DFT results

Task: estimate the N12 result for NbSbTiZr (#139).
Answer: V/N 18.9 A^3/atom

Task: estimate the HSE06 result for H2ILiSe (#51).
Answer: calculated max. energy gap near EF 4.403 eV and calculated electronic gap between occupied and empty levels 4.403 eV